Simulation summary

NbVC in P3m1, Ge substituting for C (next to 6 V), 1 in 12
functional: r2SCAN meta-GGA
substitution energy E$_{sub}$: 3.76 eV

Al$_{2}$As$_{3}$Ga$_{3}$Sb$_{2}$ in Cm, monoclinic, selenium incorporated on the arsenic sublattice (next to 1 Al and 3 Ga), 1-in-9 replacement
functional: r2SCAN meta-GGA
remark: doubtful
substitution energy E$_{sub}$: 0.60 eV

Cd7ZnSe5Te3 in P3m1, Br substituting for Se (site 3 of 5), 1 in 15
functional: PET-OMat-S (machine-learned potential)
substitution energy E$_{sub}$: 0.12 eV

CaCu$_{2}$GeS$_{4}$ in I-42m, tetragonal, selenium incorporated on the sulfur sublattice, 1-in-16 replacement
functional: r2SCAN meta-GGA
substitution energy E$_{sub}$: 0.30 eV

Pb$_{3}$O$_{4}$ (lead(II,IV) oxide) in P4$_{2}$/mbc, tetragonal, antimony incorporated on the lead sublattice (6-fold site), 1-in-12 replacement
functional: HSE06 hybrid DFT
remark: doubtful: it includes the strain energy of another functional's geometry
substitution energy E$_{sub}$: -1.59 eV

alpha-PbO2-type germania, sodium incorporated on the germanium sublattice, 1-in-16 replacement
functional: r²SCAN+D3(BJ)-ATM
substitution energy E$_{sub}$: 7.41 eV

Nb5Si3 in P63/mcm, Mn substituting for Nb (8-fold site), 1 in 20
functional: HSE06 hybrid DFT
substitution energy E$_{sub}$: 1.22 eV

CaBiO2I in Cmcm, S substituting for O, 1 in 12
functional: DFT (PBEsol)
substitution energy E$_{sub}$: 3.15 eV